- monoclinic Sr2Sb2O2Te3 in C2/m, monoclinic: r²SCAN+rVV10 elastic constant (C11) 49.1 GPa, elastic constant (C12) 27.4 GPa, elastic constant (C13) 24.8 GPa, elastic constant (C22) 86.2 GPa, elastic constant (C23) 17.9 GPa, elastic constant (C33) 78.4 GPa
- monoclinic BaCo3O6 in C2/m, monoclinic: r²SCAN+U elastic constant (C11) 280 GPa, elastic constant (C12) 79.9 GPa, elastic constant (C13) 47.0 GPa, elastic constant (C22) 277 GPa, elastic constant (C23) 49.2 GPa, elastic constant (C33) 191 GPa
- PtCuZn2 in I4/mmm: r²SCAN elastic constant (C11) 197 GPa, elastic constant (C12) 140 GPa, elastic constant (C13) 153 GPa, elastic constant (C33) 198 GPa, elastic constant (C44) 72.0 GPa, elastic constant (C66) 73.9 GPa
- Sc4Co3Al16 in P4/mmm: r²SCAN elastic constant (C11) 195 GPa, elastic constant (C12) 77.1 GPa, elastic constant (C13) 48.1 GPa, elastic constant (C33) 219 GPa, elastic constant (C44) 64.7 GPa, elastic constant (C66) 95.4 GPa
- monoclinic Sr2LaIrO6 in C2/m, monoclinic: r²SCAN elastic constant (C11) 205 GPa, elastic constant (C12) 77.8 GPa, elastic constant (C13) 111 GPa, elastic constant (C22) 193 GPa, elastic constant (C23) 112 GPa, elastic constant (C33) 199 GPa
- monoclinic La6SiP2Te3 in C2/m, monoclinic: r²SCAN+rVV10 elastic constant (C46) -10.1 GPa
- orthorhombic ZrRhB4 in Pbam, orthorhombic: r²SCAN elastic constant (C44) 106 GPa, elastic constant (C55) 107 GPa, elastic constant (C66) 183 GPa
- monoclinic Sr3Au2Bi2 in C2/m, monoclinic: r²SCAN+rVV10 elastic constant (C46) 0.9 GPa
- triclinic La2MoO4(SeO3)2 in P-1, triclinic: r²SCAN elastic constant (C11) 115 GPa, elastic constant (C12) 45.6 GPa, elastic constant (C13) 53.4 GPa, elastic constant (C22) 99.4 GPa, elastic constant (C23) 43.6 GPa, elastic constant (C33) 91.2 GPa
- rhombohedral Mg2Rh3Sn2 in R3m, rhombohedral: r²SCAN elastic constant (C11) 220 GPa, elastic constant (C12) 94.7 GPa, elastic constant (C13) 82.2 GPa, elastic constant (C33) 208 GPa, elastic constant (C44) 51.3 GPa, elastic constant (C14) -2.7 GPa
- tetragonal Rh2NbGe in I4/mmm, tetragonal: r²SCAN elastic constant (C11) 280 GPa, elastic constant (C12) 239 GPa, elastic constant (C13) 176 GPa, elastic constant (C33) 356 GPa, elastic constant (C44) 69.7 GPa, elastic constant (C66) 110 GPa
- orthorhombic CaLa5Zn6 in Cmmm, orthorhombic: r²SCAN elastic constant (C44) 32.3 GPa, elastic constant (C55) 33.3 GPa, elastic constant (C66) 16.5 GPa
- trigonal TiTa4Nb in P-3m1, trigonal: r²SCAN elastic constant (C11) 248 GPa, elastic constant (C12) 155 GPa, elastic constant (C13) 135 GPa, elastic constant (C33) 234 GPa, elastic constant (C44) 47.9 GPa, elastic constant (C14) -2.2 GPa
- Ag2GaS3 in Imm2: r²SCAN elastic constant (C44) 22.8 GPa, elastic constant (C55) 23.2 GPa, elastic constant (C66) 7.3 GPa
- tetragonal Mg4GaSn3 in P4/mmm, tetragonal: r²SCAN elastic constant (C11) 73.9 GPa, elastic constant (C12) 40.3 GPa, elastic constant (C13) 36.8 GPa, elastic constant (C33) 86.4 GPa, elastic constant (C44) 11.3 GPa, elastic constant (C66) 7.8 GPa
- orthorhombic MnAlGeO5 in Pnnm, orthorhombic: r²SCAN+U elastic constant (C11) 170 GPa, elastic constant (C12) 82.2 GPa, elastic constant (C13) 87.9 GPa, elastic constant (C22) 195 GPa, elastic constant (C23) 83.2 GPa, elastic constant (C33) 286 GPa
- rhombohedral Co3RuSb12 in R-3, rhombohedral: r²SCAN elastic constant (C11) 163 GPa, elastic constant (C12) 53.9 GPa, elastic constant (C13) 63.7 GPa, elastic constant (C33) 149 GPa, elastic constant (C44) 58.6 GPa, elastic constant (C14) -14.7 GPa
- orthorhombic Ba2ZnS3 in Pnma, orthorhombic: r²SCAN+rVV10 elastic constant (C44) 28.1 GPa, elastic constant (C55) 30.3 GPa, elastic constant (C66) 36.1 GPa
- monoclinic Bi(NO3)3 in P21/c, monoclinic: r²SCAN+rVV10 elastic constant (C46) -1.9 GPa
- BiPO4 in P21/m: r²SCAN elastic constant (C44) 37.9 GPa, elastic constant (C55) 68.7 GPa, elastic constant (C66) 20.2 GPa, elastic constant (C15) 16.7 GPa, elastic constant (C25) 15.3 GPa, elastic constant (C35) 35.7 GPa
- cubic AgZnCo4Se8 in F-43m, cubic: r²SCAN elastic constant (C11) 132 GPa, elastic constant (C12) 74.1 GPa, elastic constant (C44) 30.0 GPa
- FeInGaF6 in C2: r²SCAN+U elastic constant (C44) 10.2 GPa, elastic constant (C55) 9.7 GPa, elastic constant (C66) 2.1 GPa, elastic constant (C15) -3.7 GPa, elastic constant (C25) 3.9 GPa, elastic constant (C35) 0.1 GPa
- cubic Ba4MnSb3O12 in Im-3m, cubic: r²SCAN+U elastic constant (C11) 237 GPa, elastic constant (C12) 88.4 GPa, elastic constant (C44) 87.0 GPa
- NbCo2Pt in P4/mmm: r²SCAN elastic constant (C11) 404 GPa, elastic constant (C12) 182 GPa, elastic constant (C13) 172 GPa, elastic constant (C33) 347 GPa, elastic constant (C44) 173 GPa, elastic constant (C66) 164 GPa
- monoclinic TaV6Mo2 in C2/m, monoclinic: r²SCAN elastic constant (C46) -1.1 GPa
- orthorhombic Sc2HfRu3Si3 in Amm2, orthorhombic: r²SCAN elastic constant (C11) 230 GPa, elastic constant (C12) 127 GPa, elastic constant (C13) 138 GPa, elastic constant (C22) 337 GPa, elastic constant (C23) 107 GPa, elastic constant (C33) 339 GPa
- GaPO2S2 in C2: r²SCAN elastic constant (C11) 50.0 GPa, elastic constant (C12) 34.0 GPa, elastic constant (C13) 7.8 GPa, elastic constant (C22) 66.4 GPa, elastic constant (C23) 20.6 GPa, elastic constant (C33) 59.9 GPa
- Pd2AgSn2 in P-3m1: r²SCAN elastic constant (C11) 139 GPa, elastic constant (C12) 88.7 GPa, elastic constant (C13) 76.7 GPa, elastic constant (C33) 207 GPa, elastic constant (C44) 32.4 GPa, elastic constant (C14) -8.0 GPa
- monoclinic IrPdZn4 in C2/m, monoclinic: r²SCAN elastic constant (C11) 252 GPa, elastic constant (C12) 103 GPa, elastic constant (C13) 125 GPa, elastic constant (C22) 232 GPa, elastic constant (C23) 123 GPa, elastic constant (C33) 208 GPa
- monoclinic C8H18Cl2Cu2S2 in P21/c, monoclinic: r²SCAN+rVV10 elastic constant (C44) 14.7 GPa, elastic constant (C55) 15.5 GPa, elastic constant (C66) 12.6 GPa, elastic constant (C15) -0.5 GPa, elastic constant (C25) 8.3 GPa, elastic constant (C35) -2.9 GPa
- Ba3InGaGe2 in Imm2: r²SCAN elastic constant (C11) 80.1 GPa, elastic constant (C12) 15.3 GPa, elastic constant (C13) 18.1 GPa, elastic constant (C22) 63.3 GPa, elastic constant (C23) 22.1 GPa, elastic constant (C33) 64.0 GPa
- hexagonal SmRh3Si2 in P6/mmm, hexagonal: r²SCAN elastic constant (C11) 325 GPa, elastic constant (C12) 87.8 GPa, elastic constant (C13) 125 GPa, elastic constant (C33) 383 GPa, elastic constant (C44) 97.5 GPa